| compound | symmetry | case | method | remark | result |
|---|---|---|---|---|---|
| GaN | - | Co_Ga defect, lowest-energy configuration for each charge state | DFT (r2SCAN) | not checked against measurements | charge-state -1 relaxation volume, Fermi level pinned to the valence band edge 1.4 Å^3; relaxation volume in charge state -1 with the Fermi level at the conduction band minimum -4.3 Å^3; biaxial strain coefficient of the formation energy ((001) plane, tensile strain positive) in charge state -1, Fermi energy at the valence-band maximum 3 meV/%; formation energy strain slope, uniaxial tension ∥ [100], q = -1, E_F − E_VBM = 0 1 meV/% |
| hexagonal La₂O₃ | - | V_O-Ge_La complex, lowest-energy configuration for each charge state | DD-r2SCAN | not checked against measurements | charge-state -1 relaxation volume, Fermi level pinned to the valence band edge 5.4 Å^3; relaxation volume in charge state -1 with the Fermi level at the conduction band minimum 5.0 Å^3; biaxial strain coefficient of the formation energy ((001) plane, tensile strain positive) in charge state -1, Fermi energy at the valence-band maximum -49 meV/%; strain derivative of the defect formation energy for uniaxial stress along [100] (tensile strain positive), charge state -1, E_F at the VBM, minimum over defect orientations -20 meV/%; max. dE_f/dε over orientations (uniaxial stress ∥ [100], tensile ε > 0, q = -1, E_F = E_VBM) -4 meV/% |
| AuAl₂ | Fm3̄m, No. 225 | Clᵢ defect | DFT (r2SCAN) | a host atom left its site as it relaxed | point-defect relaxation volume from a 192-site supercell calculation 27.6 Å^3; distance from the point-defect atom to the closest aluminum atom 2.27 Å; net atomic charge of the Cl defect atom from Bader analysis -0.95 e |
| RuSi | Pm-3m | H migration by the interstitial mechanism, at the highest saddle for diffusion in three dimensions, H next to 3 Ru and 2 Si | DFT (r2SCAN) | rough, from a coarse k-mesh | relaxation volume 4.7 Å^3 |
| CoSi₂ | Fm3̄m, No. 225 | Ar_Si defect | DFT (r2SCAN) | - | point-defect relaxation volume from a 192-site supercell calculation 12.2 Å^3; distance from the point-defect atom to the closest cobalt atom 2.38 Å; net atomic charge of the Ar defect atom from Bader analysis -0.13 e |
| ZnO | - | V_Zn-Li_Zn complex, lowest-energy configuration for each charge state | hybrid DFT (HSE06) | not checked against measurements | charge-state -1 relaxation volume, Fermi level pinned to the valence band edge 1.2 Å^3; relaxation volume in charge state -1 with the Fermi level at the conduction band minimum -1.4 Å^3; biaxial strain coefficient of the formation energy ((001) plane, tensile strain positive) in charge state -1, Fermi energy at the valence-band maximum -3 meV/%; strain derivative of the defect formation energy for uniaxial stress along [100] (tensile strain positive), charge state -1, E_F at the VBM, minimum over defect orientations -1 meV/%; max. dE_f/dε over orientations (uniaxial stress ∥ [100], tensile ε > 0, q = -1, E_F = E_VBM) 0 meV/% |
| cubic diamond (C) | - | V_C-As_C complex, lowest-energy configuration for each charge state | hybrid DFT (HSE06) | - | charge-state +1 relaxation volume, Fermi level pinned to the valence band edge 5.2 Å^3; relaxation volume in charge state +1 with the Fermi level at the conduction band minimum 6.1 Å^3; biaxial strain coefficient of the formation energy ((001) plane, tensile strain positive) in charge state +1, Fermi energy at the valence-band maximum -271 meV/%; strain derivative of the defect formation energy for uniaxial stress along [110] (tensile strain positive), charge state +1, E_F at the VBM, minimum over defect orientations -286 meV/%; max. dE_f/dε over orientations (uniaxial stress ∥ [110], tensile ε > 0, q = +1, E_F = E_VBM) 18 meV/% |
| zincblende BN | - | Cr_B defect, lowest-energy configuration for each charge state | hybrid DFT (HSE06) | not checked against measurements | charge-state +1 relaxation volume, Fermi level pinned to the valence band edge 9.3 Å^3; relaxation volume in charge state +1 with the Fermi level at the conduction band minimum 9.8 Å^3; biaxial strain coefficient of the formation energy ((001) plane, tensile strain positive) in charge state +1, Fermi energy at the valence-band maximum -364 meV/%; formation energy strain slope, uniaxial tension ∥ [110], q = +1, E_F − E_VBM = 0 -184 meV/% |
| m-HfO₂ | - | Ti_Hf-C_O complex, lowest-energy configuration for each charge state | hybrid DFT (HSE06) | not checked against measurements | charge-state -2 relaxation volume, Fermi level pinned to the valence band edge 2.3 Å^3; relaxation volume in charge state -2 with the Fermi level at the conduction band minimum 2.2 Å^3; biaxial strain coefficient of the formation energy ((001) plane, tensile strain positive) in charge state -2, Fermi energy at the valence-band maximum -44 meV/%; formation energy strain slope, uniaxial tension ∥ [100], q = -2, E_F − E_VBM = 0 -84 meV/% |
| 4H-SiC | P63mc | interstitial Ta, in the lowest form on its migration path | DFT (r2SCAN) | a rival form or path lies close; not checked against measurements | relaxation volume ΔV_rel of the 0 charge state 19.3 Å^3 |
| InP | - | V_In-P_In complex, lowest-energy configuration for each charge state | DFT (r2SCAN) | - | charge-state -1 relaxation volume, Fermi level pinned to the valence band edge -38.0 Å^3; relaxation volume in charge state -1 with the Fermi level at the conduction band minimum -51.7 Å^3; biaxial strain coefficient of the defect formation energy ((001) plane, tensile positive), lowest value over all orientations, charge state -1, Fermi energy at the valence-band edge 109 meV/%; largest (most positive) strain derivative of the formation energy among defect orientations, (001) biaxial tension, charge state -1, Fermi level at the valence band maximum 166 meV/%; strain derivative of the defect formation energy for uniaxial stress along [110] (tensile strain positive), charge state -1, E_F at the VBM, minimum over defect orientations 36 meV/%; max. dE_f/dε over orientations (uniaxial stress ∥ [110], tensile ε > 0, q = -1, E_F = E_VBM) 84 meV/% |
| khatyrkite (CuAl₂) | - | Rh_Al defect | DFT (PBEsol) | not checked against measurements | relaxation volume -5.6 Å^3; rate of change of formation energy with (001) in-plane biaxial tensile strain -31 meV/%; strain coefficient of the formation energy for uniaxial stress along [100], tension positive -10 meV/% |
| Al₃Ti | I4/mmm, No. 139 | Al_Ti defect, Strukturbericht D0_22 | DFT (r2SCAN) | - | point-defect relaxation volume from a 256-site supercell calculation 1.9 Å^3; distance from the point-defect atom to the closest aluminum atom 2.75 Å; net atomic charge of the Al defect atom from Bader analysis 0.08 e |
| GaAs | - | V_As-B_Ga complex, lowest-energy configuration for each charge state | DFT (r2SCAN) | - | charge-state +3 relaxation volume, Fermi level pinned to the valence band edge 8.1 Å^3; relaxation volume in charge state +3 with the Fermi level at the conduction band minimum 61.3 Å^3; biaxial strain coefficient of the formation energy ((001) plane, tensile strain positive) in charge state +3, Fermi energy at the valence-band maximum -42 meV/%; strain derivative of the defect formation energy for uniaxial stress along [110] (tensile strain positive), charge state +3, E_F at the VBM, minimum over defect orientations -43 meV/%; max. dE_f/dε over orientations (uniaxial stress ∥ [110], tensile ε > 0, q = +3, E_F = E_VBM) 1 meV/% |
| AlP | F4̄3m, No. 216 | boron replacing aluminum at the intrinsic stacking fault on the (111) plane, in the q = 0 charge state | r2SCAN (VASP) | - | ΔV_rel at a site remote from the fault plane -20.5 Å^3 |
| monoclinic ZrO₂ | P2₁/c, No. 14 | Fᵢ-F_O complex, lowest-energy configuration for each charge state | DD-r2SCAN | not checked against measurements | charge-state -1 relaxation volume, Fermi level pinned to the valence band edge 2.7 Å^3; relaxation volume in charge state -1 with the Fermi level at the conduction band minimum 2.4 Å^3 |
| B2 NiAl | Pm-3m | Y on Ni's site | DFT (r2SCAN) | not checked against measurements | relaxation volume 21.7 Å^3; rate of change of formation energy with (001) in-plane biaxial tensile strain -172 meV/%; strain coefficient of the formation energy for uniaxial stress along [100], tension positive -53 meV/% |
| alpha-quartz SiO₂ | P3₂21, No. 154 | Cᵢ defect, lowest-energy configuration for each charge state | hybrid DFT (HSE06) | energies and stresses disagree on it; not checked against measurements | charge-state -2 relaxation volume, Fermi level pinned to the valence band edge 2.8 Å^3; relaxation volume in charge state -2 with the Fermi level at the conduction band minimum -30.8 Å^3 |
| AlN | - | V_Al-Mg_Al complex, lowest-energy configuration for each charge state | hybrid DFT (HSE06) | the spin is unsure; not checked against measurements | charge-state -1 relaxation volume, Fermi level pinned to the valence band edge 9.1 Å^3; relaxation volume in charge state -1 with the Fermi level at the conduction band minimum 2.1 Å^3; biaxial strain coefficient of the formation energy ((001) plane, tensile strain positive) in charge state -1, Fermi energy at the valence-band maximum -303 meV/%; strain derivative of the defect formation energy for uniaxial stress along [100] (tensile strain positive), charge state -1, E_F at the VBM, minimum over defect orientations -111 meV/%; max. dE_f/dε over orientations (uniaxial stress ∥ [100], tensile ε > 0, q = -1, E_F = E_VBM) -106 meV/% |
| bixbyite In2O3 | Ia-3 | Al on In's site next to N on O's site, in its lowest form at each charge | hybrid DFT (HSE06) | not checked against measurements | charge-state +2 relaxation volume, Fermi level pinned to the valence band edge -1.7 Å^3; relaxation volume in charge state +2 with the Fermi level at the conduction band minimum 10.2 Å^3 |
| L12 Al3Sc | Pm-3m | Sc on Al's site | RPBE | not checked against measurements | relaxation volume 12.5 Å^3; minimum dE_f/dε over defect orientations for biaxial tensile strain in the (001) plane -105 meV/%; maximum dE_f/dε over defect orientations for biaxial tensile strain in the (001) plane -92 meV/%; strain derivative of the defect formation energy for uniaxial stress along [100] (tensile strain positive), minimum over defect orientations -49 meV/%; highest slope of formation energy vs. tensile strain among defect orientations, uniaxial stress along [100] -38 meV/% |
| Ir | - | V_Ir-Cr_Ir complex, in the lowest-energy configuration along its migration path | DFT (PBEsol) | a rival form or path lies close; this method missed its lab check | relaxation volume -7.9 Å^3 |
| β-Ga₂O₃ | C2/m, No. 12 | N_O-Cl_O complex, lowest-energy configuration for each charge state | DD-r2SCAN | not checked against measurements | relaxation volume ΔV_rel of the 0 charge state 12.4 Å^3; rate of change of formation energy with (001) in-plane biaxial tensile strain at charge 0 -172 meV/%; strain coefficient of the formation energy for uniaxial stress along [100], tension positive, charge state q = 0 -44 meV/% |
| Si | - | Hᵢ defect, in the lowest-energy configuration along its migration path | DFT (PBEsol) | the same calculation in r2SCAN missed its lab check | charge-state -1 relaxation volume, Fermi level pinned to the valence band edge -0.8 Å^3; relaxation volume in charge state -1 with the Fermi level at the conduction band minimum 2.2 Å^3 |